First-principles data

PtRh [R-3m, no. 166] by DFT-PBE -> density of states N(E) averaged over approximately E_F ± 0.2 eV 1.613 states/eV per atom, mean Fermi speed 4.467 10⁵ m/s
Ga2NI [P3m1, no. 156] by DFT (r2SCAN) -> density of states N(E) averaged over approximately E_F ± 0.4 eV 0.279 states/eV per atom